At the TASK level, C$_2$H$_7$NS [Cc, #9] (3 GPa) shows a hole effective mass m$_h$* harmonically averaged over directions of 1.163 m_e.
According to mTASK, NaMg$_2$AlSeS$_3$ [Cm, #8] (remark: doubtful) has a hole effective mass m$_h$* harmonically averaged over directions of 2.336 m_e.
At the DFT (PBEsol) level, MgCu$_2$SiSSe$_3$ [Cm, #8] (-1.6% biaxial strain parallel to (001)) shows a hole effective mass m$_h$* harmonically averaged over directions of 0.383 m_e, an E(ε) − E(0) of 2.700 meV per atom and a mean biaxial stress (tension positive) of -1.312 GPa.
According to DFT (PBEsol), NaCu$_3$ZrSe$_2$S$_2$ [Cmm2, #35] has a hole effective mass m$_h$* harmonically averaged over directions of 0.731 m_e and an optical transition energy (median) of 4.463 eV.